Computed values

r2SCAN molecular dynamics predicts that one impact of a neutral 25 eV Ar atom on monolayer hexagonal BN (h-BN), freestanding (incident along the normal, on a line that passes 0.71 Å from B at the top and 0.73 Å from N at the top, slab at 0 K) (remark: one trajectory, not a mean) has an Ar projectile depth at deepest penetration (from the topmost host atom, positive downward) of -0.79 Å, a projectile–B distance of closest approach of 1.49 Å, a projectile–N distance of closest approach of 1.79 Å, a highest recoil energy among the slab's boron atoms of 3.26 eV and a highest recoil energy among the slab's nitrogen atoms of 7.19 eV.
r2SCAN molecular dynamics predicts that one impact of a neutral 50 eV Ar atom on Si(100)-(2×1) surface with all dimers doubly occupied by Br (one per dimer atom) (incident along the normal, aimed at a point 0.1 Å from the highest Si atom, on a line that passes 0.77 Å from Br 2.1 Å above the top and 0.10 Å from Si at the top, slab at 0 K) (remark: one trajectory, not a mean) has an Ar projectile depth at deepest penetration (from the topmost host atom, positive downward) of -2.43 Å, a projectile–Br distance of closest approach of 1.45 Å, a projectile–Si distance of closest approach of 2.62 Å, a highest recoil energy among the slab's silicon atoms of 3.11 eV and a highest recoil energy among the slab's bromine atoms of 24.24 eV.